When LaNbReO6 (C2/m) is calculated with r2SCAN, the formation energy is -2.75 eV/atom.
We ran PBE on Cs3BO3 (C2/m) (treated as non-magnetic) and found that its formation energy is -1.83 eV/atom.
We ran PBE on BaNiO3-type BaZrSe3 and found that its formation energy is -1.62 eV/atom.
We ran r2SCAN+U on RbMnCl3 (Imma) and found that its formation energy is -1.88 eV/atom. In the lab, RbMnCl3 (hexagonal, hexagonal BaTiO3 type, P63/mmc) shows a formation enthalpy of -224.7 kcal/mol, or -1.949 eV/atom (298 K, solution calorimetry).